Simulation summary

DFT (PBEsol) gives KHCl2 (C2/c) a volume of 26 Å³ per atom.
In the lab, KNbO3 (Amm2) shows an electronic permittivity of 4.69 and a refractive index of 2.2 (single crystal, at 633 nm). In the lab, KNbO3 (orthorhombic, Amm2) shows a size of the birefringence of 0.1789 (single crystal, at 532 nm). r²SCAN+D3(BJ)-ATM predicts that rhombohedral potassium niobate has a mean electronic relative permittivity of 4.932, a long-wavelength refractive index (mean over directions) of 2.221 and a birefringence (extraordinary less ordinary index) of -0.091.
SevenNet-l3i5 (machine-learned potential) gives Sr2Mn2OS2F2 (I4/mmm) (remark: without LO-TO splitting) a highest zone-center phonon frequency of 333 cm⁻¹.
DFT-LDA gives hcp iridium (P6_3/mmc) a density of states within about 0.2 eV of the Fermi level of 1.167 states/eV per atom and a mean Fermi velocity of 5.328 10⁵ m/s.
mBEEF predicts that BaNi2Si (Pmmn) has a density of states within about 0.2 eV of the Fermi level of 0.427 states/eV per atom.
BLYP gives BaLuO6I (P312) (+2% biaxial strain in the (0001) plane) a calculated band gap of 0.9 eV.
r2SCAN meta-GGA gives KNa4CuO2Se (P4/mmm) a mean electron effective mass of 0.68 electron masses.
DFT (PBEsol) gives Zr3IrGa5 (P-62m) a density of states within about 0.2 eV of the Fermi level of 0.391 states/eV per atom, a shear modulus (Hill average) of 75.92 GPa, a Young's modulus (Hill average) of 193.0 GPa, an elastic constant C11 of 214.8 GPa, an elastic constant C12 of 91.49 GPa and an elastic constant C13 of 106.7 GPa.
DFT (PBEsol) gives SnSi7 (I-42m) (-3% equibiaxial strain in (001)) an energy relative to the unstrained cell of 19.16 meV/atom and a mean in-plane stress, positive in tension of -4.861 GPa.
WC predicts that LiScIrSb (F-43m) has a formation energy of -0.8 eV per atom.
Stillinger-Weber (force field) predicts that CdHgSTe (Pmm2) ((001) biaxial strain, ε_∥ = +1.6%, ε_⊥ = 0) (remark: without LO-TO splitting) has a highest zone-center phonon frequency of 358 cm⁻¹.
PET-OMat-S (machine-learned potential) predicts that Ni2AgSn2 (P3m1) has an elastic constant C44 of 40.43 GPa, a Poisson's ratio (Hill average) of 0.335, a longitudinal speed of sound in a polycrystal of 4.260 km/s, a transverse speed of sound in a polycrystal of 2.124 km/s and an elastic Debye temperature of 273.9 K.
r2SCAN meta-GGA predicts that InGaB2N4 (I-42m) has a lattice constant a of 4.088 Å, a lattice constant c of 8.834 Å, a density of 5.899 g/cm³, a mean distance to the nearest neighbour of 1.750 Å, a shortest distance from In to its first shell of neighbours of 2.066 Å and a longest distance from In to its first shell of neighbours of 2.066 Å.
r2SCAN meta-GGA gives In2GeO (R-3m) a volume of 20 Å³ per atom.
DFT (PBEsol) predicts that SiGe (R-3m) (+2% equibiaxial strain in (11-20)) has a lowest optical phonon at the zone centre (negative if imaginary) of 55.54 cm⁻¹.
DFT-LDA predicts that Bi3AsS2Se4 (Cm) has a volume of 25 Å³ per atom.
PET-OMAD-S (machine-learned potential) predicts that Zr4Ta4AgAu3 (I4mm) has a transverse speed of sound in a polycrystal of 1.966 km/s and an elastic Debye temperature of 247.8 K.
HSE06 hybrid DFT gives KRbLaYTe4 (P2/m) (-1.6% equibiaxial strain in (001)) a lowest optical phonon at the zone centre (negative if imaginary) of 46.83 cm⁻¹.
SOGGA gives V2CdCl6 (C2/m) (remark: not the ground state) a mean electron effective mass of 0.56 electron masses.
DFT-LDA predicts that Pb5SnTe6 (C2/m) (remark: doubtful: it includes the strain energy of another functional's geometry) has a formation energy of -0.3 eV per atom.
In the lab, unstrained AlN (2H, P63mc) shows a band gap of 6.2 eV (direct). HSE06 hybrid DFT gives AlN (Fm-3m) (+1% biaxial strain in the (001) plane) a calculated band gap of 5.8 eV.
PET-OMAD-S (machine-learned potential) gives TaTi2Mo5 (I4/mmm) a bulk modulus of 194 GPa.
DFT (PBEsol) gives BaRh2O6 (P-31m) a bulk modulus of 93 GPa.
HISS gives Nb4Ir (I4/m) a bulk modulus of 233 GPa.